Calculated properties

When β-Al1.25In0.25Ga0.5O3/β-Al0.5Ga1.5O3 on β-Al1.25In0.25Ga0.5O3(−201) is calculated with a dielectric-dependent hybrid+SOC (remark: this method failed a lab check: barrier for holes), the valence-band offset (β-Al₁.₂₅In₀.₂₅Ga₀.₅O₃ minus β-Al₀.₅Ga₁.₅O₃) is -0.058 eV.
We ran HSE06+SOC on Al0.3125Ga0.6875N/Al0.6875Ga0.3125N on AlN(0001) (remark: this method failed a lab check: barrier for holes) and found that its valence-band offset (Al₀.₃₁₂₅Ga₀.₆₈₇₅N minus Al₀.₆₈₇₅Ga₀.₃₁₂₅N) is 0.335 eV.
When the β-AlGaO₃/β-Al₁.₂₅In₀.₂₅Ga₀.₅O₃ interface grown on β-Al₁.₂₅In₀.₂₅Ga₀.₅O₃(001) is calculated with a dielectric-dependent hybrid+SOC (remark: this method failed a lab check: barrier for holes), the valence-band offset (β-AlGaO₃ minus β-Al₁.₂₅In₀.₂₅Ga₀.₅O₃) is 0.077 eV.
We ran a dielectric-dependent hybrid+SOC on the β-Ga₂O₃/β-Al₁.₂₅In₀.₂₅Ga₀.₅O₃ interface grown on β-Al₀.₂₅Ga₁.₇₅O₃(010) (remark: this method failed a lab check: barrier for holes) and found that its valence-band offset (β-Ga₂O₃ minus β-Al₁.₂₅In₀.₂₅Ga₀.₅O₃) is 0.112 eV.
When the KₓAg₁₋ₓTaO₃ (x = 0.5)/CaZrO₃ interface grown on SrTiO₃(001) is calculated with a dielectric-dependent hybrid+SOC, the valence-band offset (K₀.₅Ag₀.₅TaO₃ minus CaZrO₃) is 0.635 eV, the computed band gap Eg of K₀.₅Ag₀.₅TaO₃ is 3.496 eV and the computed band gap Eg of CaZrO₃ is 6.229 eV.
We ran HSE06+SOC on the GaN/InₓAl₁₋ₓN (x = 0.25) interface grown on GaN(101̄0) (remark: this method failed a lab check: barrier for holes) and found that its valence-band offset (GaN minus In₀.₂₅Al₀.₇₅N) is 0.287 eV.
When the InₓAl₁₋ₓN (x = 0.125)/AlₓGa₁₋ₓN (x = 0.5625) interface grown on GaN(0001) is calculated with HSE06+SOC (remark: this method failed a lab check: barrier for holes), the valence-band offset (In₀.₁₂₅Al₀.₈₇₅N minus Al₀.₅₆₂₅Ga₀.₄₃₇₅N) is -0.127 eV.
When Al0.9375Ga0.0625N/Al0.8125Ga0.1875N on GaN(0001) is calculated with HSE06+SOC (remark: this method failed a lab check: barrier for holes), the valence-band offset (Al₀.₉₃₇₅Ga₀.₀₆₂₅N minus Al₀.₈₁₂₅Ga₀.₁₈₇₅N) is -0.027 eV.